At the r²SCAN+U+rVV10 level, monoclinic Na<sub>2</sub>Mn<sub>2</sub>(C<sub>2</sub>O<sub>4</sub>)(SO<sub>3</sub>)<sub>2</sub>·2H<sub>2</sub>O (space group C2/c, monoclinic) shows an average Bader volume of Na of 9.1 Å3, an average Bader volume of Mn of 10.4 Å3, an average Bader volume of H of 1.8 Å3, an average Bader volume of C of 5.4 Å3, an average Bader volume of S of 11.1 Å3 and an average Bader volume of O of 16.1 Å3.
According to r2SCAN, Mg4Pd2AgAu (space group R-3m) has a calculated E<sub>gap</sub> with SO coupling of 0.00 eV.
According to r2SCAN, Mg4Au3Ga (space group P4/mmm) has a 5d-projected local density of states at the Fermi level per eV per gold atom of 0.051, a 4s-projected local density of states at the Fermi level per eV per gallium atom of 0.095 and a 4p-projected local density of states at the Fermi level per eV per gallium atom of 0.42.
According to r2SCAN, SrYAu2Ga2 (space group P-3m1) has a density of states at the Fermi level with spin-orbit coupling of 0.47 per eV per atom.
According to r2SCAN, Au6Zn2Ge (space group C2/m) has an electron occupation of the 5d subshell per gold atom of 9.7, an occupied Au 5d band centre relative to E<sub>F</sub> of -4.72 eV, an electron occupation of the 3d subshell per zinc atom of 10, an occupied Zn 3d band centre relative to E<sub>F</sub> of -7.74 eV, an electron occupation of the 4s subshell per germanium atom of 1.8 and an occupied Ge 4s band centre relative to E<sub>F</sub> of -8.46 eV.
According to r2SCAN, cubic Ba<sub>2</sub>CaRhO<sub>6</sub> (space group Fm-3m, cubic) has an asymptotic Curie temperature of -219 K.
According to r2SCAN, orthorhombic Y<sub>3</sub>Si<sub>5</sub>ON<sub>9</sub> (space group Pbcm, orthorhombic) has a stiffness matrix element C<sub>11</sub> of 324 GPa, a stiffness matrix element C<sub>12</sub> of 91.1 GPa, a stiffness matrix element C<sub>13</sub> of 107 GPa, a stiffness matrix element C<sub>22</sub> of 370 GPa, a stiffness matrix element C<sub>23</sub> of 117 GPa and a stiffness matrix element C<sub>33</sub> of 344 GPa.
At the r2SCAN level, rhombohedral YRu<sub>2</sub>RhGa<sub>4</sub> (space group R-3m, rhombohedral) shows a shear modulus G of 62.5 GPa, a Young modulus of 162 GPa, a Poisson's coefficient ν of 0.30, a calculated density of 8.64 g/cm3, a bulk modulus of 128 GPa and an A^U of 1.8.
According to r2SCAN, cubic Lu<sub>3</sub>TlC (space group Pm-3m, cubic) has an E<sub>f</sub> of -0.65 eV/atom.
At the r²SCAN+rVV10 level, C15H13ClO5 (space group P-1) shows an E<sub>f</sub> of -0.29 eV/atom.
At the r²SCAN+rVV10 shifted to the HSE06 gap level, orthorhombic CsHoHgTe<sub>3</sub> (space group Cmcm, orthorhombic) shows a zero-frequency electronic refractive index of 2.68, an optical permittivity ε<sub>opt</sub> of 7.19, a n(589 nm) of 3.06, an optical anisotropy Δn in the long-wavelength limit of 0.274, a Δn(589 nm) of 0.375 and an optical absorption edge at 1 μm⁻¹ (direct transitions only) of 1.86 eV.
According to HSE06, trigonal PdGeIrO<sub>6</sub> (space group P-31c, trigonal) has a calculated VBM–CBM gap of 0.00 eV.
At the r2SCAN level, monoclinic Sc<sub>3</sub>NiRh (space group P2<sub>1</sub>/m, monoclinic) shows a R(450 nm) of 45 %, a R(550 nm) of 52 %, a R(633 nm) of 54 % and a R(650 nm) of 54 %.
At the r²SCAN+rVV10 shifted to the HSE06 gap level, rhombohedral CdPaCl<sub>6</sub> (space group R-3, rhombohedral) shows a zero-frequency electronic refractive index of 1.81, an optical permittivity ε<sub>opt</sub> of 3.27, a n(589 nm) of 1.84, an optical anisotropy Δn in the long-wavelength limit of 0.002, a Δn(589 nm) of 0.002 and a reciprocal dispersive power of 39.
At the r2SCAN level, Mg2NbRh3 (space group P-3m1) shows an unscreened plasma frequency of 2.48 eV, a root mean square (RMS) electron velocity on the Fermi surface of 4.46 ×10⁵ m/s, a ρλ of 38.0 ×10⁻¹⁶ Ω m², an ω<sub>p</sub>,min of 2.40 eV, a plasma frequency along the direction where it is highest of 2.63 eV and a resistivity scaling figure of merit ρλ for the best axis of 33.4 ×10⁻¹⁶ Ω m².
According to r2SCAN, monoclinic Zr<sub>3</sub>CoIr (space group C2/m, monoclinic) has a magnitude of the spin contribution to the cobalt magnetic moment in the presence of SOC of 0.53 Bohr magnetons and a total spin magnetic moment with spin-orbit coupling of 0.27 μB per formula unit.
At the r2SCAN level, Y<sub>2</sub>Ru<sub>2</sub>O<sub>7</sub> pyrochlore shows a B/G of 2.16, a longitudinal speed of sound of 7.34 km/s, a S-wave velocity V<sub>S</sub> of 3.93 km/s, a Debye-averaged speed of sound of 4.39 km/s, a Θ<sub>D</sub> of 573 K and a glass limit of κ<sub>lat</sub> of 1.6 W/m-K.
At the r2SCAN level, tetragonal La<sub>2</sub>RuZnC (space group P4/mmm, tetragonal) shows a real part ε<sub>1</sub> of the complex permittivity for 633 nm light of -5.3 and an optical dielectric constant (imaginary part, 633 nm) of 17.
According to r²SCAN+rVV10, orthorhombic LiGa<sub>2</sub>SnBr<sub>5</sub> (space group Cmc2<sub>1</sub>, orthorhombic) has an atomic volume of 28.4 Å3/atom.
According to HSE06, orthorhombic NaSrInBr<sub>4</sub> (space group Imma, orthorhombic) has a calculated E<sub>g</sub> (direct) of 3.82 eV and a calculated E<sub>gap</sub> with SO coupling of 3.49 eV.
According to r2SCAN, VGeAs (space group P4/nmm) has a R(450 nm) of 52 %, a R(550 nm) of 53 %, a R(633 nm) of 52 % and a R(650 nm) of 53 %.
At the r2SCAN level, monoclinic Rh<sub>3</sub>Pt (space group C2/m, monoclinic) shows an unscreened plasma frequency of 8.24 eV, a root mean square (RMS) electron velocity on the Fermi surface of 5.17 ×10⁵ m/s, a ρλ of 4.01 ×10⁻¹⁶ Ω m², an ω<sub>p</sub>,min of 7.64 eV, a plasma frequency along the direction where it is highest of 8.57 eV and a resistivity scaling figure of merit ρλ for the best axis of 3.65 ×10⁻¹⁶ Ω m².
At the r2SCAN level, MnCu6Ga2 (space group C2/m) shows an electron occupation of the 3d subshell per manganese atom of 5.6, an occupied Mn 3d band centre relative to E<sub>F</sub> of -3.29 eV, an electron occupation of the 3d subshell per copper atom of 9.7, an occupied Cu 3d band centre relative to E<sub>F</sub> of -3.38 eV, an electron occupation of the 4s subshell per gallium atom of 1.3 and an occupied Ga 4s band centre relative to E<sub>F</sub> of -6.93 eV.
According to r2SCAN, rhombohedral Y<sub>2</sub>Rh<sub>3</sub>Ge (space group R-3m, rhombohedral) has an electron occupation of the 4d subshell per yttrium atom of 2.0, an occupied Y 4d band centre relative to E<sub>F</sub> of -2.63 eV, an electron occupation of the 4d subshell per rhodium atom of 8.4, an occupied Rh 4d band centre relative to E<sub>F</sub> of -2.58 eV, an electron occupation of the 4s subshell per germanium atom of 1.3 and an occupied Ge 4s band centre relative to E<sub>F</sub> of -9.68 eV.